{"formula": "a-InGaZnO4", "case": "Zn atom (bonded to 4 O; 3.95 Å from the defect) at an O vacancy holding one H (charge -1; as H on metal; the missing O was bonded to 2 Ga and 1 Zn; nearest metals Ga at 1.4 Å, Zn at 1.9 Å, Ga at 2.3 Å, Ga at 3.0 Å and Zn at 3.4 Å)", "xc": "r2SCAN", "remark": "such values missed their lab check; a learned potential made the glass; it may ionize in a larger cell; metals trap two of the electrons, and in HSE06 such forms are almost never as stable as charge +1", "QCC C_Q for Zn-67 [MHz]": 16.7, "asymmetry parameter of the nuclear quadrupole interaction": 0.74}
{"formula": "a-In-Zn-O (cation ratio In:Zn = 1:2)", "case": "Zn atom (bonded to 3 O; to 4 O without the defect; 1.56 Å from the defect) at an O vacancy (charge 0; the missing O was bonded to 4 Zn; nearest metals Zn at 1.6 Å, Zn at 1.7 Å, Zn at 1.8 Å, Zn at 2.4 Å and Zn at 3.4 Å)", "xc": "LAK on r²SCAN geometries", "remark": "such values missed their lab check; a learned potential made the glass", "QCC C_Q for Zn-67 [MHz]": 15.7}
{"formula": "amorphous Ga-Zn oxide (Ga:Zn = 2:1)", "case": "Zn atom (bonded to 4 O; 3.02 Å from the defect) at an O vacancy holding two H (charge 0; as two H on metals; the missing O was bonded to 2 Ga and 2 Zn; nearest metals Zn at 1.7 Å, Ga at 2.0 Å, Ga at 2.2 Å, Zn at 2.4 Å and Zn at 3.5 Å)", "xc": "LAK on r²SCAN geometries", "remark": "such values missed their lab check; a learned potential made the glass", "QCC C_Q for Zn-67 [MHz]": 32.1}
{"formula": "non-crystalline In–Ga–Zn oxide with [In]:[Ga]:[Zn] = 1:1:4", "case": "Zn atom (bonded to 4 O at 1.93 to 1.99 Å), defect-free quenched configuration #6", "xc": "HSE06 on r²SCAN geometries", "remark": "such values missed their lab check; a learned potential made the glass", "QCC C_Q for Zn-67 [MHz]": 12.0}
{"formula": "a-Ga-Zn-O (cation ratio Ga:Zn = 1:2)", "case": "Zn atom (bonded to 5 O; 3.89 Å from the defect) at an O vacancy holding one H (charge +1; as H on metal; the missing O was bonded to 3 Ga; nearest metals Ga at 1.8 Å, Ga at 1.9 Å, Ga at 2.5 Å, Zn at 3.4 Å and Zn at 3.6 Å)", "xc": "LAK on r²SCAN geometries", "remark": "such values missed their lab check; a learned potential made the glass; includes a lasting rearrangement of the glass", "QCC C_Q for Zn-67 [MHz]": 28.2}
{"formula": "a-Ga-Zn-O (cation ratio Ga:Zn = 1:1)", "case": "Zn atom (bonded to 4 O; 2.64 Å from the defect) at interstitial H (charge +1; as a hydroxyl; nearest metals Zn at 2.3 Å, Ga at 2.6 Å, Ga at 2.6 Å, Zn at 2.6 Å and Zn at 2.7 Å)", "xc": "LAK on r²SCAN geometries", "remark": "such values missed their lab check; a learned potential made the glass", "QCC C_Q for Zn-67 [MHz]": 26.1}
{"formula": "a-In-Zn-O (cation ratio In:Zn = 2:1)", "case": "Zn atom (neighbours O at 1.94, 1.95 and 2.01 Å; H at 1.66 Å; nearest metal In at 2.94 Å; 1.66 Å from the defect) at an O vacancy with one H 4.4 Å away (charge -1; as H on metal; the missing O was bonded to 2 In and 2 Zn; the metals nearest to the vacant site are In at 1.8 Å, In at 2.0 Å, Zn at 2.2 Å, Zn at 3.2 Å and In at 3.5 Å)", "xc": "LAK on r²SCAN geometries", "remark": "such values missed their lab check; a learned potential made the glass; the structure isn't a minimum in HSE06; it may ionize in a larger cell; metals trap two of the electrons, and in HSE06 such forms are almost never as stable as charge +1", "QCC C_Q for Zn-67 [MHz]": 16.8, "asymmetry parameter of the nuclear quadrupole interaction": 0.35}
{"formula": "a-In-Zn-O (cation ratio In:Zn = 1:5)", "case": "Zn atom (bonded to 4 O at 1.92 to 2.06 Å), defect-free quenched configuration #5", "xc": "r2SCAN", "remark": "such values missed their lab check; a learned potential made the glass", "QCC C_Q for Zn-67 [MHz]": -17.6, "asymmetry parameter of the nuclear quadrupole interaction": 0.40}
{"formula": "amorphous Ga-Zn oxide (Ga:Zn = 1:5)", "case": "Zn atom (bonded to 4 O; 3.10 Å from the defect) at an O vacancy holding two H (charge +2; as one H on metal and a hydroxyl; the missing O was bonded to 1 Ga and 3 Zn; nearest metals Ga at 1.8 Å, Zn at 1.9 Å, Zn at 2.5 Å, Ga at 3.2 Å and Zn at 3.2 Å)", "xc": "HSE06 on r²SCAN geometries", "remark": "such values missed their lab check; a learned potential made the glass", "QCC C_Q for Zn-67 [MHz]": 35.2}
{"formula": "amorphous In-Ga-Zn oxide (In:Ga:Zn = 2:1:2)", "case": "Zn atom (bonded to 4 O at 1.94 to 2.09 Å), defect-free, quenched sample 5", "xc": "r2SCAN", "remark": "such values missed their lab check; a learned potential made the glass", "QCC C_Q for Zn-67 [MHz]": 19.2, "asymmetry parameter of the nuclear quadrupole interaction": 0.44}
{"formula": "non-crystalline In–Ga–Zn oxide with [In]:[Ga]:[Zn] = 1:4:1", "case": "Zn atom (bonded to 4 O; 2.91 Å from the defect) at an O vacancy with one H 2.0 Å away (charge -1; as H on metal; the missing O was bonded to 1 In and 2 Ga; the metals nearest to the vacant site are Ga at 1.5 Å, In at 1.6 Å, Ga at 2.3 Å, Ga at 3.3 Å and Zn at 3.6 Å)", "xc": "LAK on r²SCAN geometries", "remark": "such values missed their lab check; a learned potential made the glass; metals trap two of the electrons, and in HSE06 such forms are almost never as stable as charge +1", "QCC C_Q for Zn-67 [MHz]": -22.2}
{"formula": "non-crystalline In–Ga–Zn oxide with [In]:[Ga]:[Zn] = 4:1:1", "case": "Zn atom (bonded to 4 O; 3.80 Å from the defect) at an O vacancy with one H 3.2 Å away (charge -1; as H on metal; the missing O was bonded to 2 In, 1 Ga and 1 Zn; the metals nearest to the vacant site are Ga at 1.5 Å, In at 1.9 Å, In at 2.1 Å, Ga at 3.7 Å and In at 3.8 Å)", "xc": "r2SCAN", "remark": "such values missed their lab check; a learned potential made the glass; it may ionize in a larger cell; metals trap two of the electrons, and in HSE06 such forms are almost never as stable as charge +1; includes a lasting rearrangement of the glass", "QCC C_Q for Zn-67 [MHz]": 18.5, "asymmetry parameter of the nuclear quadrupole interaction": 0.50}